Simulation summary

SevenNet-0 (machine-learned potential) predicts that a neutral O vacancy (site 2 of 4) in LuScSi2O7 (space group C2) (33-atom cell, from the pure elements) has a defect formation energy of 6.60 eV.

PBEsol predicts that the V_{Pd} (q = 0) defect in palladium selenide (PdSe2) (space group Pa-3, no. 205) (Pd-rich environment, 24 atoms per supercell) has a defect formation energy of 0.87 eV.

LDA predicts that the V_{Mg} (q = 0) defect (4-fold site) in magnesium tin oxide (Mg2Sn3O8) (space group P6_3mc, no. 186) (26-atom supercell, elemental reference states) (remark: doubtful: it includes the strain energy of another functional's geometry) has a defect formation energy of 9.22 eV.

SevenNet-0 (machine-learned potential) gives a neutral Ti vacancy in tetragonal BaTiO3 (space group P4mm) (40-atom cell, from the pure elements) a defect formation energy of 13.27 eV.

SCC-DFTB+LJ (tight binding) gives a neutral C interstitial in C (space group R-3m) (36-atom cell, from the pure elements) (remark: doubtful: it includes the strain energy of another functional's geometry) a defect formation energy of 8.08 eV.

r²SCAN gives a neutral Li vacancy (site 1 of 2) in hexagonal LiO (space group P63/mmc) (32-atom cell, Li-rich) a defect formation energy of 4.03 eV.

PBEsol predicts that a neutral Cu interstitial in NbFeSb (space group F-43m) (24-atom cell, from the pure elements) has a defect formation energy of 2.05 eV.

PET-OMat-S (machine-learned potential) gives the Zn_{In} (q = 0) defect in spinel In2ZnO4 (space group Fd-3m, no. 227) (28-atom supercell, elemental reference states) a defect formation energy of 1.89 eV.

SevenNet-l3i5 (machine-learned potential) predicts that the F_{i} (q = 0) defect in delafossite InAgO2 (28-atom supercell, elemental reference states) has a defect formation energy of -1.45 eV.

PBE gives the H_{i} (q = 0) defect in gallium aluminum phosphide (Ga2AlP3) (space group Imm2, no. 44) (30-atom supercell, elemental reference states) (remark: doubtful: it includes the strain energy of another functional's geometry) a defect formation energy of 2.16 eV.

LDA predicts that a neutral Hf vacancy in HfTi3C2N2 (space group Pmm2) (32-atom cell, from the pure elements) (remark: doubtful: it includes the strain energy of another functional's geometry) has a defect formation energy of 6.74 eV.

PBE predicts that the Ge_{Ta} (q = 0) defect (10-fold site) in Ta3Ge2Si4 (space group C2, no. 5) (27-atom supercell, elemental reference states) has a defect formation energy of 3.99 eV.